{"formula": "capture of a free electron by vapor-phase CoCl2(C2H4) with dissociation to CoCl2⁻ + C2H4", "xc": "PBE0-D3(BJ)//ωB97X-D3(BJ)", "remark": "not checked against measurements", "thermodynamic energy threshold E_thr at 0 K [eV]": -1.82}